Task: estimate the r2SCAN+rVV10 result for cubic TaCoSi (space group F-43m) (with the lattice vectors of WCoSi).
Answer: magnetic moment 0.0 μB per atom

Q: What does GGA-PBEsol give for orthorhombic ScB4N5 (space group Imm2)?
A: The volume is 7 Å³ per atom.

Task: estimate the r2SCAN+D3(BJ) result for triclinic C6H12S2 (space group P-1) (1 GPa).
Answer: volume 9 Å³ per atom

Q: What does HSE give for tetragonal KGaSnS4 (space group I-4)?
A: The formation energy is -0.8 eV per atom.

Q: What does rev-vdW-DF2 give for trigonal HfPtVS6 (space group P-31m)?
A: The magnetic moment is 0.1 μB per atom.

Task: estimate the GGA-PBEsol result for rhombohedral TlLaIn2Cl6 (space group R3) (remark: doubtful).
Answer: volume 34 Å³ per atom

Q: What does r²SCAN give for orthorhombic thallium lead iodide (TlPbI3) (space group Cmcm) ((001) in-plane biaxial strain of +2.4%)?
A: The hole mass (harmonic mean over directions) is 0.809 m_e, the energy relative to the unstrained cell is 4.356 meV/atom and the mean in-plane stress, positive in tension is 0.674 GPa.

Task: estimate the r²SCAN result for tetragonal TaW6Mo (space group P4/mmm).
Answer: density of states within about 0.2 eV of the Fermi level 0.349 states/eV per atom

Q: What does PET-MAD-S 1.6 (machine-learned potential) give for Fr2AgCl6 (space group Fm-3m)?
A: The lowest optical phonon at the zone centre (negative if imaginary) is 54.79 cm⁻¹.

Q: What does PET-OMat-S (machine-learned potential) give for wurtzite boron phosphide (space group P63mc) (+4.5% shear, axes [1-100] and [11-20])?
A: The energy relative to the unstrained cell is 11.76 meV/atom and the shear stress is 7.109 GPa.

Q: What does HISS give for hexagonal nickel nitride (Ni3N) (space group P6322)?
A: The calculated band gap is 0.0 eV.

Task: estimate the HSE12s result for monoclinic HfZrTa4Mo2C6 (space group Pm) ((010) in-plane biaxial strain of -0.75%).
Answer: density of states within about 0.4 eV of the Fermi level 0.178 states/eV per atom

Q: What does GGA-PBEsol give for tetragonal VCoGe (space group P4/nmm)?
A: The formation energy is -0.1 eV per atom.

Task: estimate the MACE-MPA-0 (machine-learned potential) result for Ni3CuSn3 (space group Cm) (remark: without LO-TO splitting).
Answer: highest zone-center phonon 246 cm⁻¹

Task: estimate the HISS result for triclinic FeRh2Te4 (space group P-1).
Answer: volume 22 Å³ per atom

Task: estimate the SCAN+rVV10 result for orthorhombic IrNi2Cu2 (space group Imm2) (remark: doubtful: it includes the strain energy of another functional's geometry).
Answer: formation energy 0.1 eV per atom